Simulation summary

transition state for the gas-phase ligand-exchange reaction HfCl4 + Si2H6 → HfHCl3 + SiH3SiH2Cl, singlet-state reaction
functional: ωB97X-D3(BJ)
imaginary frequency ν‡ (absolute value): 192 cm-1
length of the extra hafnium-silicon bond connecting the two reaction partners: 3.18 angstrom
MBO of the extra Hf–Si bond between the two reactants: 0.18
length of the extra hafnium-hydrogen bond connecting the two reaction partners: 2.33 angstrom
MBO of the extra Hf–H bond between the two reactants: 0.15
overall charge on the first reactant's atoms by Hirshfeld (stockholder) partitioning: -0.06 e

transition state of the gas-phase reaction Hf(CH3O)(MeCp)2(CH3) + Si(OH)(NH2)3 → Hf(OSi(NH2)3)(MeCp)2(CH3) + CH3OH, singlet path; second reactant: a molecular model of a silanol on nitride; surface modeled: silicon nitride
functional: ωB97X-D3(BJ)
imaginary frequency ν‡ (absolute value): 575 cm-1
overall charge on the first reactant's atoms by Hirshfeld (stockholder) partitioning: 0.06 e

transition state of the gas-phase ligand exchange Ir(acac)(cod) + AlH3 → IrH(cod) + AlH2(acac), singlet path, step 2 of 2; acac: acetylacetonate, cod: 1,5-cyclooctadiene
functional: ωB97X-D3(BJ)
imaginary frequency ν‡ (absolute value): 59 cm-1
length of the extra iridium-aluminum bond connecting the two reaction partners: 2.43 angstrom
MBO of the extra Ir–Al bond between the two reactants: 0.58
length of the extra iridium-hydrogen bond connecting the two reaction partners: 1.72 angstrom
MBO of the extra Ir–H bond between the two reactants: 0.48
overall charge on the first reactant's atoms by Hirshfeld (stockholder) partitioning: -0.13 e

transition state of the gas-phase abstraction Cu(iPr-amd) + OH → Cu(CH3CH(CH3)NC(CH2)NCH(CH3)CH3) + H2O, doublet path; iPr-amd: N,N'-diisopropylacetamidinate
functional: ωB97X-D3(BJ)
imaginary frequency ν‡ (absolute value): 1058 cm-1
length of the extra copper-oxygen bond connecting the two reaction partners: 2.03 angstrom
MBO of the extra Cu–O bond between the two reactants: 0.43
overall charge on the first reactant's atoms by Hirshfeld (stockholder) partitioning: 0.21 e
summed atomic spin populations Σρ_spin of the reactant 1 fragment: 1.00

TS(RhCl(CO) + CH3CH2I → Rh(C2H5)ClI(CO), gas-phase oxidative addition), triplet pathway
functional: ωB97X-D3(BJ)
imaginary frequency ν‡ (absolute value): 330 cm-1
length of the extra rhodium-hydrogen bond connecting the two reaction partners: 1.89 angstrom
MBO of the extra Rh–H bond between the two reactants: 0.21
overall charge on the first reactant's atoms by Hirshfeld (stockholder) partitioning: -0.06 e
summed atomic spin populations Σρ_spin of the reactant 1 fragment: 1.81

transition state of the gas-phase ligand exchange Pt(acac)2 + Al(CH3)3 → Pt(acac)(CH3) + Al(acac)(CH3)2, singlet path; acac: acetylacetonate
functional: ωB97X-D3(BJ)
imaginary frequency ν‡ (absolute value): 167 cm-1
length of the extra platinum-aluminum bond connecting the two reaction partners: 2.56 angstrom
MBO of the extra Pt–Al bond between the two reactants: 0.52
length of the extra carbon-aluminum bond connecting the two reaction partners: 2.31 angstrom
MBO of the extra C–Al bond between the two reactants: 0.41
overall charge on the first reactant's atoms by Hirshfeld (stockholder) partitioning: 0.16 e

TS(RhCl(PF3) + CH3CH2I → Rh(C2H5)ClI(PF3), gas-phase oxidative addition), triplet pathway
functional: ωB97X-D3(BJ)
imaginary frequency ν‡ (absolute value): 242 cm-1
length of the extra rhodium-hydrogen bond connecting the two reaction partners: 1.84 angstrom
MBO of the extra Rh–H bond between the two reactants: 0.27
overall charge on the first reactant's atoms by Hirshfeld (stockholder) partitioning: -0.05 e
summed atomic spin populations Σρ_spin of the reactant 1 fragment: 1.69

the transition state of the gas-phase reaction H2O + SiH(NH2)3 → H2 + Si(OH)(NH2)3, singlet path; second reactant: a molecular model of a hydride on nitride; surface modeled: silicon nitride
functional: ωB97X-D3(BJ)
imaginary frequency ν‡ (absolute value): 984 cm-1
length of the extra hydrogen-silicon bond connecting the two reaction partners: 1.91 angstrom
MBO of the extra H–Si bond between the two reactants: 0.15
overall charge on the first reactant's atoms by Hirshfeld (stockholder) partitioning: 0.10 e

the transition state of the gas-phase reaction HfCpCl3 + C6H5OH → Hf(OC6H5)Cl3 + CpH, singlet path; second reactant: a molecular model of a phenolic hydroxyl; surface modeled: an oxidised carbon mask, or a resist
functional: ωB97X-D3(BJ)
imaginary frequency ν‡ (absolute value): 1109 cm-1
overall charge on the first reactant's atoms by Hirshfeld (stockholder) partitioning: 0.01 e

the transition state of the gas-phase oxidative addition MoCp2 + SiH2Cl2 → MoH(SiHCl2)Cp2, singlet path
functional: ωB97X-D3(BJ)
remark: spin-contaminated
imaginary frequency ν‡ (absolute value): 227 cm-1
overall charge on the first reactant's atoms by Hirshfeld (stockholder) partitioning: 0.08 e
magnitude of the net spin population on the first reactant's atoms: 0.08

transition state of the gas-phase reaction MoO2Br2 + Si(NH2)(OSiH3)3 → MoO(NHSi(OSiH3)3)(OH)Br2, singlet path; second reactant: a molecular model of an amino group on oxide; surface modeled: silicon oxynitride
functional: ωB97X-D3(BJ)
remark: another of the model's groups binds in the highest saddle, which may lie too low
imaginary frequency ν‡ (absolute value): 1231 cm-1
length of the extra molybdenum-oxygen bond connecting the two reaction partners: 2.54 angstrom
MBO of the extra Mo–O bond between the two reactants: 0.16
overall charge on the first reactant's atoms by Hirshfeld (stockholder) partitioning: 0.03 e

transition state for the gas-phase ligand-exchange reaction MoF5 + Si2H6 → MoHF4 + SiH3SiH2F, along the doublet reaction coordinate
functional: ωB97X-V
imaginary frequency ν‡ (absolute value): 333 cm-1
length of the extra molybdenum-silicon bond connecting the two reaction partners: 3.01 angstrom
MBO of the extra Mo–Si bond between the two reactants: 0.22
overall charge on the first reactant's atoms by Hirshfeld (stockholder) partitioning: -0.05 e
summed atomic spin populations Σρ_spin of the reactant 1 fragment: 0.99

the transition state of the gas-phase ligand exchange SiCl4 + AlH3 → SiHCl3 + AlH2Cl, singlet path, step 2 of 2
functional: ωB97X-D3(BJ)
imaginary frequency ν‡ (absolute value): 96 cm-1
length of the extra silicon-aluminum bond connecting the two reaction partners: 2.88 angstrom
MBO of the extra Si–Al bond between the two reactants: 0.18
overall charge on the first reactant's atoms by Hirshfeld (stockholder) partitioning: -0.03 e

transition state of the gas-phase ligand exchange Ir(acac)(CO)2 + AlCl3 → IrCl(CO)2 + Al(acac)Cl2, singlet path, step 1 of 2; acac: acetylacetonate
functional: ωB97X-D3(BJ)
imaginary frequency ν‡ (absolute value): 74 cm-1
overall charge on the first reactant's atoms by Hirshfeld (stockholder) partitioning: 0.23 e

transition state of the gas-phase reaction Hf(CH3O)3Cp + HOSiH2OSiH2OH → Hf(OSiH2OSiH2OH)(CH3O)2Cp + CH3OH, singlet path; second reactant: a molecular model of a pair of neighbouring silanols; surface modeled: silica
functional: ωB97X-D3(BJ)
imaginary frequency ν‡ (absolute value): 634 cm-1
overall charge on the first reactant's atoms by Hirshfeld (stockholder) partitioning: 0.17 e

transition state of the gas-phase silylation SiH(N(CH3)2)3 + SiH4 → CH3N(CH3)Si(N(CH3)2)(SiH3)N(CH3)CH3 + H2, singlet-state reaction
functional: ωB97X-D3(BJ)
imaginary frequency ν‡ (absolute value): 1418 cm-1
Si–H bond length for the shorter additional bond between the two reactants: 1.64 angstrom
bond order (Mayer) of the shorter extra silicon–hydrogen bond joining the two reactants: 0.31
Si–H bond length for the longer additional bond between the two reactants: 2.95 angstrom
Mayer bond order of the longer additional Si-H bond between the two reactants: 0.13
overall charge on the first reactant's atoms by Hirshfeld (stockholder) partitioning: 0.06 e